MoGaO4 [I41md] was studied in PET-OMat-S (machine-learned potential), where its c44 equals 94.72 GPa, its polycrystalline Poisson's ratio ν (Hill average) equals 0.300, its polycrystalline P-wave velocity equals 7.425 km/s, its transverse wave speed cT in a polycrystalline solid equals 3.966 km/s and its elastic-constant Debye temperature TD equals 593.4 K. Within PBEsol, Sc2MnRh3 [Cmmm] is found to have a minimum optical phonon frequency ω_min at the Γ point (imaginary modes negative) of 108.6 1/cm. Within LDA, VSnS4 [C2/m] is found to have a net spin moment of 0.11 Bohr magnetons per atom. Within r2SCAN, K_La in T′-phase lanthanum cuprate (1 out of 10) is found to have a unit cell dimension a of 3.972 Å, a c-axis lattice parameter of 12.85 Å, an average nearest-neighbor distance at the 4-coordinate dopant site of 2.587 Å and a ΔV/V (per-atom volumes) of 0.846 %. Within LDA, Ti4GaGeN2 [P-6m2] is found to have a mean density of states in a window of roughly ±0.2 eV centred on EF of 0.490 states/eV per atom. Within LDA, the (001) facet of potassium tetrachloroferrate(III) [P21/c] (4.9 Å thick film) is found to have a largest on-site spin moment of 3.849 Bohr magnetons. Within rev-vdW-DF2, HfZrTaS6 [Cm] is found to have a volume of 21.0 Å³/atom. The (010) facet of Ba2Ir2BGe2 [C2/m] (10.7 Å thick film) was studied in r2SCAN+SOC, where its mean density of states in a window of roughly ±0.2 eV centred on EF equals 0.409 states/eV per atom. The (100) facet of SrAuCuGe2 [I-4m2] (10.9 Å thick film) was studied in PBEsol+SOC (remark: doubtful), where its mean density of states in a window of roughly ±0.2 eV centred on EF equals 0.492 states/eV per atom. Within PBEsol, Pt7Cu5 [P4mm] is found to have a c33 of 254.8 GPa, a c44 of 99.49 GPa and a polycrystalline Poisson's ratio ν (Hill average) of 0.363. Within PBEsol, a neutral Ga vacancy in Mn2FeGa [P4/mmm] (32-atom cell) is found to have a mean outward relaxation of the nearest neighbours around the defect of -0.067 Å and a maximum atomic displacement in the host lattice of 0.125 Å. Sc_i⁰ in Sc3RuGa3Ge2 [P31m] (54-site supercell, all Δμ = 0 relative to the elemental phases) was studied in HSE06 (remark: doubtful: it includes the strain energy of another functional's geometry), where its E_form equals 3.14 eV. V_Te⁰ (site 2 of 2) in In5Te6 [C2/m] (cell size N_atoms = 33) was studied in r2SCAN, where its mean density of states in a window of roughly ±0.4 eV centred on EF equals 0.279 states/eV per atom. Within EV93, the (0001) facet of NbNi3 [R-3m] (19.2 Å thick film) is found to have a mean density of states in a window of roughly ±0.2 eV centred on EF of 0.541 states/eV per atom. V_Zn⁰ in Zr2Pd4ZnAl [P-3m1] (72-site supercell, all Δμ = 0 relative to the elemental phases) was studied in r2SCAN, where its E_form equals 1.50 eV. Zr2VSe6 [R-3] was studied in rev-vdW-DF2, where its volume equals 23.2 Å³/atom. A15 V3Ge [Pm-3n] was studied in PBEsol+DMFT, where its highest long-lived on-site d-electron moment in the paramagnetic (PM) phase equals 0.308 Bohr magnetons and its largest instantaneous d-shell magnetic moment equals 1.889 Bohr magnetons. Y3Cu4Si4 [C2/m] was studied in PBEsol, where its unit cell dimension a equals 7.658 Å, its unit cell dimension b equals 13.54 Å and its c-axis lattice parameter equals 4.095 Å. The (100) facet of NiAg2Zn5 [I4/mmm] (8.0 Å thick film) was studied in r2SCAN, where its surface formation energy equals 1.14 J/m². A neutral Te vacancy (site 3 of 3) in Hg4ZnSe2Te3 [Cm] (30-atom cell) was studied in PBEsol, where its calculated highest occupied to lowest unoccupied eigenvalue gap equals 0.000 eV. Within SevenNet-l3i5 (machine-learned potential), Sc6SiSe5 [C2/m] is found to have an isotropic shear modulus μ (Hill approximation) of 39.33 GPa, an E_Hill of 102.6 GPa, a polycrystalline Poisson's ratio ν (Hill average) of 0.304, a polycrystalline P-wave velocity of 5.462 km/s, a transverse wave speed cT in a polycrystalline solid of 2.900 km/s and an elastic-constant Debye temperature TD of 352.6 K. MoNi7 [Fm-3m] was studied in PBEsol, where its mean density of states in a window of roughly ±0.4 eV centred on EF equals 1.409 states/eV per atom, its spin polarization near the Fermi level equals -17.05 % and its largest on-site spin moment equals 0.637 Bohr magnetons. K6O2Se [P-31m] was studied in r2SCAN+D3(BJ)-ATM, where its ΔEf equals -1.19 eV/atom. Au_Pd⁰ (site 4 of 5) in Pd14AuBi [P4/mmm] (cell size N_atoms = 32) was studied in r2SCAN, where its mean density of states in a window of roughly ±0.4 eV centred on EF equals 1.255 states/eV per atom.